DFT results

BH3* decomposition to BH2* and H* on the (110) face of molybdenum carrying 2.3 acetylacetonate groups per square nanometer, 1.75 nm² cell, acac: acetylacetonate / r2SCAN+rVV10//rev-vdW-DF2 (remark: the same calculation in rev-vdW-DF2 missed its lab check on clean surfaces' barriers; the layer has a lower arrangement that the search missed; the barrier may be too high, as the path starts above the reactants' lowest state; the clean surface's cell may differ in width) / E_TS(covered) − E_TS(clean), both relative to the gas phase -0.04 eV
single H adatom on monolayer MoSe2 / transition-state theory on r2SCAN+rVV10 (remark: this method missed its lab check on barriers; it may desorb before it hops) / hopping rate per path in the easiest direction at 25 °C 1.5e-05 s⁻¹ / hopping rate per path in the easiest direction at 100 °C 0.064 s⁻¹ / hopping rate per path in the easiest direction at 250 °C 940 s⁻¹ / hopping rate per path in the easiest direction at 400 °C 200000 s⁻¹
ligand redistribution Nb(CH3)3Cl2(g) + Zn(C2H5)2(g) → Nb(C2H5)(CH3)3Cl(g) + Zn(C2H5)Cl(g) / PBE0-D3(BJ)//ωB97X-D3(BJ) (remark: not checked against measurements) / Δ_rH(298 K) 14.0 kJ/mol
Br/Ge(100)-(2×1) with Br-Ge-Ge-Br dimers, etch step (*Ge)2GeBr2 → the surface without it + GeBr2(g) (GeBr2 leaving; once the site has reacted with 1 Br2), 1.28 nm² cell / rev-vdW-DF2//r2SCAN+rVV10 (remark: r2SCAN+rVV10 missed its lab check on barriers; a lower path may exist; includes the strain of a crowded layer; one ligand starts as a bridge to another atom; other bonds change too) / reaction barrier 0.51 eV / reverse barrier height measured from the adsorbed product state 0.77 eV / ΔE_overall (maximum of later-state minus earlier-state energy, incl. desorption) 0.51 eV